First-principles data

At the DFT (r2SCAN) level, Mg2Au8Sn (Immm) shows a reflectance at 450 nm of 67 %, a reflectance at 550 nm of 74 %, a reflectance at 633 nm of 73 % and a reflectance at 650 nm of 73 %. According to DFT (r2SCAN), platinum rhodium tin oxide (PtRhSnO6) (P42nm, no. 102) (remark: Some of its fitted couplings may be false, so none of these values can be relied on) has a Néel temperature of 31 K, a magnetic transition temperature (MFA) of 47 K, a Curie–Weiss temperature of 43 K, a spin-wave bandwidth of 39 meV, a highest magnon speed of 4.0 km s⁻¹ and a lowest magnon velocity of 1.5 km s⁻¹. According to DFT (r2SCAN), Ba2PdIn3 intermetallic (Cm, no. 8) has a real permittivity ε′ at 633 nm of -2.7 and an ε″(633 nm) of 15. According to DFT (r2SCAN), YPd9Al2 intermetallic (P4/mmm, no. 123) has an average volume per atom of 15 Å^3/atom.